First-principles data

r²SCAN predicts that palladium substituting for nickel in rhombohedral perovskite NiLaO3 (1 in 8) has a lattice parameter a of 5.471 Å, a unit-cell parameter c of 13.13 Å, a mean dopant–neighbour distance over the 6 closest atoms of 2.024 Å and a ΔV_atom/V_atom of 1.997 %.

r2SCAN+SOC predicts that PtRh(1 1 0) (I41/amd, tetragonal) (9.5 Å film) has a density of states within about 0.2 eV of the Fermi energy of 1.589 states/eV per atom.

PBEsol predicts that aluminum substituting for cobalt in B2 FeCo (Pm-3m, cubic) (1 in 16) has a degree of spin polarisation around EF of -63.78 %, a net spin magnetisation per cell of 69.05 Bohr magnetons and a largest atomic spin magnetic moment of 2.719 Bohr magnetons.

rev-vdW-DF2 predicts that InHg2RbTe4(0 1 0) (I222, orthorhombic) (8.8 Å film) has a calculated direct gap Eg,dir of 1.798 eV.

BEEF-vdW predicts that tin substituting for gallium in GaMoTa2 (P4/mmm, tetragonal) (1 in 8) has a density of states within about 0.4 eV of the Fermi energy of 0.603 states/eV per atom.

LDA gives GaBNP(11-20) (P3m1, trigonal) (7.9 Å film) an ionization potential (IP) of 5.54 eV.

r2SCAN+SOC gives neutral antisite aluminum on the niobium sublattice in Al3Cu3NbTa (P4mm, tetragonal) (32-atom cell, from the pure elements) (remark: doubtful: it includes the strain energy of another functional's geometry) a defect formation energy of -0.50 eV.

MACE-MPA-0 (machine-learned potential) gives Nb2CuLiSe6 (R3, rhombohedral) a mean atomic volume of 21.1 Å3/atom.

HSE06 predicts that a neutral vacancy on the indium sublattice in InZr2C (R-3m, rhombohedral) (52-atom cell, from the pure elements) (remark: doubtful: it includes the strain energy of another functional's geometry) has a defect formation energy of 2.47 eV.

PET-OMat-S (machine-learned potential) gives WV3C4 (Fmm2, orthorhombic) a mean atomic volume of 9.5 Å3/atom.

HSE06 predicts that Ba2ZnSn (Fm-3m) (remark: doubtful: it includes the strain energy of another functional's geometry) has a formation energy from the elements of -0.49 eV atom⁻¹.

r2SCAN+SOC gives lithium substituting for palladium in PdSr2 (I4/mmm, tetragonal) (1 in 9) (remark: doubtful: it includes the strain energy of another functional's geometry) a substitution energy E_sub of 1.45 eV.

r²SCAN predicts that F substituting for O (site 1 of 2) in Ba2Ir3O9 (I23) (1 in 18) has a density of states within about 0.4 eV of the Fermi energy of 0.509 states/eV per atom.

MACE-MPA-0 (machine-learned potential) predicts that Bi2Ga (I4/mmm, tetragonal) has a formation energy from the elements of 0.09 eV atom⁻¹.

PET-OMat-S (machine-learned potential) predicts that neutral antisite tin on the silicon sublattice (next to 1 Ge and 3 Si) in ordered Sn0.6Ge0.1Si0.3 (R3m, rhombohedral) (30-atom cell, from the pure elements) has a defect formation energy of -0.62 eV.

r²SCAN gives Al2Sc6PO11 (P1, triclinic) (close pair) a calculated largest energy gap near the Fermi level of 2.288 eV and a calculated energy gap between occupied and unoccupied states of 2.288 eV.

r²SCAN predicts that a neutral vacancy on the titanium sublattice in TiZr2SiO8 (Cmm2, orthorhombic) (48-atom cell) (remark: doubtful) has a calculated largest energy gap near the Fermi level of 1.575 eV.

HSE06 predicts that the (110) surface of Co2PdNi2 (I4/mmm) (7.2 Å film) has a calculated bandgap energy of 0.00 eV.

r²SCAN predicts that ordered CdS0.75Se0.125Te0.125 (R3m, rhombohedral) has a lattice parameter a of 4.235 Å and a unit-cell parameter c of 83.14 Å.

r2SCAN+D3(BJ)-ATM gives ZnRh2Ge(1 1 0) (Fm-3m, cubic) (4.2 Å film) a surface energy γ of 1.67 J/m2.

PBEsol gives cobalt substituting for nickel (site 2 of 3) in Ni5Pt2Fe3 (P4/mmm, tetragonal) (10% Co) a lattice parameter a of 2.588 Å, a unit-cell parameter c of 17.54 Å, a mean dopant–neighbour distance over the 12 closest atoms of 2.559 Å and a ΔV_atom/V_atom of 0.021 %.

PBEsol gives Rh2Ir7(10-10) (P-31m, trigonal) (8.1 Å film) an electron work function of 4.98 eV.

r²SCAN predicts that a sheet of NbSe5 (Cmcm, orthorhombic) (2 layers) (remark: doubtful) has an electron work function of 4.37 eV.

PBEsol gives a neutral vacancy on the rhodium sublattice in Rh4MgGe6 (I-42m, tetragonal) (33-atom cell) a density of states within about 0.4 eV of the Fermi energy of 0.296 states/eV per atom.

EV93 predicts that LaScNi2Si2 (P-3m1) has a calculated bandgap energy of 0.00 eV.

PBEsol+DMFT gives Ni5Fe4Mn(1 1 0) (P4/m, tetragonal) (7.8 Å film) a maximum long-time d-shell magnetic moment in the paramagnetic phase of 3.346 Bohr magnetons and a largest equal-time local magnetic moment of any d shell of 3.547 Bohr magnetons.

PET-OMat-S (machine-learned potential) gives ZrTaSi (I4/mmm) (remark: without LO-TO splitting) a top zone-centre optical mode of 338 cm^-1.

PBEsol predicts that ordered PtGe0.5Si0.5 (Pmma, orthorhombic) has a mean atomic volume of 15.0 Å3/atom.

WC gives a neutral vacancy on the germanium sublattice in ordered Sn0.5Ge0.5Te (Fdd2, orthorhombic) (32-atom cell, from the pure elements) (remark: doubtful: it includes the strain energy of another functional's geometry) a defect formation energy of 0.85 eV.

vdW-DF3-opt2 gives Ta4Zr2C5Si (Pm, monoclinic) a density of states within about 0.4 eV of the Fermi energy of 0.315 states/eV per atom.

LDA gives ZnNiRh4(0 1 0) (C2/m, monoclinic) (7.9 Å film) an electron work function of 4.48 eV.

MS0 gives Bi3Sr2 (Immm, orthorhombic) (remark: doubtful: it includes the strain energy of another functional's geometry) a formation energy from the elements of -0.75 eV atom⁻¹.